First-principles data

[PBEsol on HSE06 geometries] InP, gold substituting for indium, charge +1, spin 3/2, about Td symmetry, nucleus: In with 4 P at 2.56 Å, 7.24 Å from the atom with the most spin, mean of 12 alike (remark: the ground state is unsure; a mean over unlike nuclei or directions; not a gapped ground state in this method; the isotropic part lacks core polarization): A_iso(¹¹⁵In) = -0.58 MHz, b(¹¹⁵In) (A∥ = a + 2b) = 0.63 MHz